First-principles data

Y3AlPo6(110) surface [Cmc21, orthorhombic] was studied in DFT (r2SCAN), where its surface energy σ equals 0.32 J m⁻².
The (103) surface of AgInGeTe4 [I-4] was studied in DFT (r2SCAN) (remark: may be polar), where its surface energy σ equals 0.34 J m⁻².
Within r2SCAN+U, the (110) surface of CaGeN2 [P212121] is found to have a surface energy σ of 1.50 J m⁻².
Within DFT (r2SCAN), Ca3Mg2Cu2Sb4(10-12) surface [P-3m1, trigonal] is found to have a surface energy σ of 0.65 J m⁻².
Within DFT (r2SCAN), the (10-11) surface of WB [P63/mmc] is found to have a surface energy σ of 1.68 J m⁻².
Rb2MgGeTe4(001) surface [C2/c, monoclinic] was studied in r2SCAN+rVV10, where its surface energy σ equals 0.22 J m⁻².
Within DFT (r2SCAN), Ba3Pd2S(20-21) surface [P63/mmc, hexagonal] (remark: may be polar) is found to have a surface energy σ of 0.54 J m⁻².
PrNdW2N6(100) surface [P21/m, monoclinic] was studied in DFT (r2SCAN), where its surface energy σ equals 0.91 J m⁻².
Within DFT (r2SCAN), vanadium dioxyfluoride(100) surface [Cc, monoclinic] (remark: may be polar) is found to have a surface energy σ of 0.43 J m⁻².
VWTc2(331) surface [Fm-3m, cubic] was studied in DFT-PBEsol, where its surface energy σ equals 3.35 J m⁻².
Within DFT (r2SCAN), ordered Hf2Ta0.5Nb0.5Al(001) surface [Amm2, orthorhombic] is found to have a surface energy σ of 2.15 J m⁻².
nitrogen oxide trifluoride(10-10) surface [R3m, rhombohedral] was studied in r2SCAN+rVV10, where its surface energy σ equals 0.07 J m⁻².